Calculated properties

formula; system; functional; remark; nuclear quadrupole coupling constant C_Q of ¹⁷O [MHz]
a-InGaZnO₄ obtained at a quenching rate of 3 K ps⁻¹; "O atom (bonded to 1 In, 2 Ga and 1 Zn; 3.20 Å from the defect) at an O vacancy holding one H (charge +1; as H on metal; the missing O was bonded to 3 In; nearest metals In at 2.1 Å, In at 2.1 Å, In at 2.2 Å, Zn at 2.9 Å and Ga at 3.4 Å)"; LAK on r²SCAN geometries; "such values missed their lab check; a learned potential made the glass; the sign means little, as η is near 1"; 1.47